DFT results

r2SCAN+rVV10 run on phosphorus-doped oxide (PSG) with 1 P per 8 Si (Si32P4O74 cell), reaction P-O + H2 → P-H + H-O of one molecule with one P-O bond, at one 1.58 Å bond picked for a low product, with the attacked P bonded to 4 O, and the leaving O to 1 P and 1 Si at an angle of 147° to the bond, at the transition state (remark: the glass is a bond-switching model; the highest of 2 saddles; the H passes by way of another atom; a higher saddle may lie on the way) finished: net atomic charge on the attacked P (Bader) = 3.66 e, net Bader charge on the departing O = -1.60 e, Bader effective charge of the attacking H atom from the molecule = -0.41 e, Bader charge of the transferred hydrogen = 0.44 e